First-principles data

Within Boltzmann equation in r²SCAN+rVV10, Ge2Te3 (R-3) (temperature: 300) is found to have an average lattice thermal conductivity at 300 K from the Boltzmann transport equation with r2SCAN of 0.51 W m-1 K-1, a mean relative phonon linewidth at 300 K (dispersion-corrected r2SCAN) of 3.6 % and a relative coherence contribution to the lattice thermal conductivity at 300 K (BTE, r2SCAN) of 20.00 %.
mercury zinc telluride (HgZn$_2$Te$_3$) (Imm2) (temperature: 300) was studied in Boltzmann equation in r²SCAN, where its average lattice thermal conductivity at 300 K from the Boltzmann transport equation with r2SCAN equals 2.28 W m-1 K-1, its 300 K lattice thermal conductivity (LTC) in the lowest-κ direction from r2SCAN Boltzmann transport calculations equals 2.00 W m-1 K-1, its lattice thermal conductivity anisotropy ratio κ$_{max}$/κ$_{min}$ at 300 K (BTE, r2SCAN) equals 1.39, its mean relative phonon linewidth at 300 K (r2SCAN) equals 2.3 % and its off-diagonal share of κ$_{lat}$ at 300 K with the r2SCAN meta-GGA equals 3.14 %.